Simulation summary

## Sr2CaIn4O9 [No. 155]
PBEsol results
electron effective mass: 0.29 m_e

## ZrPt2S2Se4 [Cm], sheet, 2 layers
rVV10 results
electron effective mass: 0.58 m_e

## Li2TlI2Cl [No. 121]
PBEsol results
electron effective mass: 0.42 m_e

## Li6Sn2SiF18 [No. 143]
HSE06 results
electron effective mass: 0.92 m_e

## Zn3V2O8 [No. 166]
LDA results
electron effective mass: 3.41 m_e

## SrCuNiF6 [No. 5]
r²SCAN+rVV10 results
remark: doubtful
electron effective mass: 8.79 m_e

## Cs2TlVSe4 [No. 121]
LDA results
electron effective mass: 1.15 m_e

## Cs2TlH3F6 [No. 12]
WC results
remark: doubtful
electron effective mass: 1.79 m_e

## ZnCd3Hg2S4Se2 [No. 1]
r2SCAN results
electron effective mass: 0.08 m_e

## CsS [No. 189]
TPSS results
electron effective mass: 0.62 m_e

## Li4Tl2Al2Se5S3 [P1]
PBEsol results
electron effective mass: 0.31 m_e

## Ag2HgSiS4 [No. 121]
r2SCAN results
electron effective mass: 0.18 m_e

## Cd3Zn2Se2Te3 [Imm2]
HSE12s results
electron effective mass: 0.11 m_e

## BaPb2Nb2O8 [R3m]
mBJ results
electron effective mass: 2.06 m_e

## NaTl2AlF6 [No. 225]
HSEsol+SOC results
electron effective mass: 0.50 m_e

## InSbS [No. 12]
r²SCAN+D4 results
electron effective mass: 0.20 m_e

## Mg2Pb3S3Se2 [No. 160]
MS2 results
electron effective mass: 0.31 m_e

## SiBiTe3 [No. 162], free-standing 2D crystal, 2-layer stack
r²SCAN+rVV10 results
electron effective mass: 0.13 m_e

## Pb5S4Se [No. 87]
AM05 results
electron effective mass: 0.14 m_e

## LuBiO4 [No. 15]
TM results
electron effective mass: 0.27 m_e

## Ba3PbO4 [Amm2]
rev-vdW-DF2 results
electron effective mass: 0.91 m_e

## BaMgAsH [P4/nmm]
r2SCAN results
electron effective mass: 0.59 m_e

## CuSiAsS [No. 160]
HSE06 results
electron effective mass: 0.26 m_e

## HgZn2S2Se [No. 156]
r²SCAN+SOC results
electron effective mass: 0.11 m_e

## TeAsCl [No. 156]
LDA results
electron effective mass: 0.18 m_e

## Cs2CuAuCl6 [I4/mmm]
MS0 results
electron effective mass: 0.63 m_e

## Sr3In3Sn2GeH3 [No. 146]
PBEsol results
electron effective mass: 0.20 m_e

## BaSrZrMnO6 [F-43m]
TASK results
remark: not the ground state; doubtful
electron effective mass: 0.40 m_e

## Cs2K2CdAs2 [R-3m]
r2SCAN results
electron effective mass: 0.29 m_e

## Y6S3Te2Se4 [No. 1]
rev-vdW-DF2 results
remark: doubtful
electron effective mass: 0.66 m_e

## TiSnPtS4Se2 [No. 8]
r²SCAN+D3(BJ) results
remark: doubtful
electron effective mass: 1.38 m_e

## hexagonal SrNiO3 [No. 194]
PBEsol results
electron effective mass: 1.22 m_e